[GGA-PBEsol] CdCN2 in R-3m, Fe substituting for Cd, 1 in 13: substitutional energy = 1.09 eV
[GGA-PBEsol] Al8Mn4La in C2/m, substitutional germanium on the aluminum site (10-fold site), sublattice concentration 1/16 (remark: not the ground state): substitutional energy = -0.09 eV
[MACE-MPA-0 (machine-learned potential)] Ti2GeN in R-3m, substitutional gallium on the germanium site, sublattice concentration 1/7: substitutional energy = -0.02 eV
[HSE06 hybrid DFT] Au12Ba in C2/m, substitutional cadmium on the gold site (site 2 of 3), sublattice concentration 1/24: substitutional energy = -0.54 eV
[AM05] AuKC2 in P4/mmm, substitutional mercury on the gold site, sublattice concentration 1/8 (remark: doubtful: it includes the strain energy of another functional's geometry): substitutional energy = 1.35 eV
[vdW-DF-cx] Pt2BaAs2 in I4/mmm, substitutional germanium on the arsenic site, sublattice concentration 1/10 (remark: doubtful: it includes the strain energy of another functional's geometry): substitutional energy = 0.09 eV
[r2SCAN meta-GGA] BaSi2 in P4332, Se substituting for Si, 1 in 32 (remark: doubtful: it includes the strain energy of another functional's geometry): substitutional energy = -0.56 eV
[DFT-LDA] Al4GaNAs4 in Cm, substitutional tellurium on the arsenic site (site 1 of 4), sublattice concentration 1/20 (remark: doubtful: it includes the strain energy of another functional's geometry): substitutional energy = 0.68 eV
[r²SCAN+rVV10] α-trizinc divanadate, substitutional tellurium on the vanadium site, sublattice concentration 1/4: substitutional energy = 6.71 eV
[SevenNet-0 (machine-learned potential)] 1T-vanadium(IV) selenide in P-3m1, substitutional niobium on the vanadium site, sublattice concentration 1/9 (remark: doubtful: it includes the strain energy of another functional's geometry): substitutional energy = -0.35 eV
[r²SCAN+rVV10] scandium orthovanadate in Cmcm, substitutional hafnium on the vanadium site, sublattice concentration 1/6: substitutional energy = 1.06 eV
[PET-OMAD-S+D3(BJ) (machine-learned potential)] SrBa2S3 in P-3m1, substitutional calcium on the barium site, sublattice concentration 1/18: substitutional energy = 0.09 eV